First-principles data

crystal & space group & case & theory & remark & result & observed \\
\hline
La3B2 & C2/m & - & DFT-r2SCAN & - & E$_f$ -0.3 eV per atom & - \\
Fe3CoB3 & Pmc21 & - & DFT-r2SCAN & - & calculated bandgap 0.0 eV & - \\
Hg2CuTi-type Ti$_2$MnGa & - & - & DFT-r2SCAN & - & net magnetic moment μ 0.0 μB/atom & - \\
TiMoN$_3$ & C2/m & - & DFT-r2SCAN & - & calculated bandgap 0.5 eV & - \\
antifluorite Sr$_2$Si & - & - & DFT-HSE06 & - & calculated smallest direct gap 0.77 eV; calculated fundamental gap including spin–orbit effects 0.74 eV & - \\
Cs$_2$ErGaBr$_6$ & P2$_1$/c & - & r2SCAN+rVV10 & 4f moments left out & net magnetic moment μ 0.0 μB/atom & - \\
Ta$_2$Co$_3$Ni & R-3m & (01-15) facet & DFT-r2SCAN & - & specific surface energy 2.8 J m-2 & - \\
AlV$_3$O$_6$ & Ia-3 & - & r2SCAN+U & - & net magnetic moment μ 0.0 μB/atom & - \\
Nb$_3$Pd & Pm-3n & - & DFT-r2SCAN & - & atomic volume 17 Å^3/atom & - \\
Zr$_3$AlB$_8$ & P6/mmm & - & DFT-r2SCAN & - & net magnetic moment μ 0.0 μB/atom & - \\
Sc$_2$GaTiO$_6$ & Ibca & - & r2SCAN+U & - & maximum local moment m$_{max}$ 0.67 Bohr magnetons; magnetisation μ$_{0M}$ 0.00 T; magnetic energy difference ΔE = E$_{other}$ − E$_{FM}$ (lowest-energy other order) -10 meV per magnetic atom & - \\
MgGa$_2$GeO$_6$ & P-1 & - & DFT-r2SCAN & - & net magnetic moment μ 0.0 μB/atom & - \\
NiCu$_2$GeP$_4$ & P1 & - & PET-MAD, harmonic, on a structure that the potential relaxed and DFT didn't & - & minimum optical mode frequency at Γ from a machine-learning force field (MLFF, imaginary modes negative) 22 cm-1; MLIP highest zone-center phonon frequency without the non-analytical correction 469 cm-1; lowest phonon frequency at cell-doubling wavevectors from a machine-learning potential (negative if imaginary) 11 cm-1; largest imaginary phonon frequency from a machine-learning potential (given as negative, 0 if none) 0 cm-1; highest phonon frequency from a machine-learned interatomic potential 472 cm-1; first moment of the normalised phonon DOS from a machine-learned potential 233 cm-1 & - \\
HfSi$_6$ & Immm & - & DFT-r2SCAN & - & calculated density 5.08 g cm⁻³; formation energy with respect to competing phases 321 meV/atom; cohesive energy of the solid 4.83 eV per atom; DOS at the Fermi level 0.47 per eV per atom & - \\
Nd$_2$Tb$_4$O$_9$ & C2/m & - & DFT-r2SCAN & 4f moments left out & net magnetic moment μ 0.0 μB/atom & - \\
PtSnS2 & I4/mmm & - & r2SCAN+rVV10 & - & atomic volume 20 Å^3/atom & - \\
BaAg$_2$Te$_2$O$_8$ & C2 & - & DFT-r2SCAN & - & net magnetic moment μ 0.0 μB/atom & - \\
Cu$_2$AuSn & Pmmn & - & DFT-r2SCAN & - & net magnetic moment μ 0.0 μB/atom & - \\
NaFeO3 & C2/m & - & DFT-r2SCAN & - & atomic volume 11 Å^3/atom & - \\
Na$_2$SrSn & Pmmn & (012) facet & DFT-r2SCAN & - & specific surface energy 0.4 J m-2 & - \\
Fe8BeB15 & P1 & - & DFT-r2SCAN & - & E$_f$ -0.1 eV per atom & - \\
Y$_2$RuO$_5$ & Pnma & - & DFT-r2SCAN & - & E$_f$ -2.7 eV per atom & - \\
Rh2O3(II)-type Fe$_2$O$_3$ & Pbcn & - & r2SCAN+U+rVV10 & - & calculated density 5.42 g cm⁻³; formation energy with respect to competing phases 54 meV/atom & Fe2O3 (hematite, R-3c): density 5.2 g/cm³ (298 K) \\
Th$_3$Ni$_3$Bi$_4$ & I-43d & - & HSEsol & - & net magnetic moment μ 0.0 μB/atom & - \\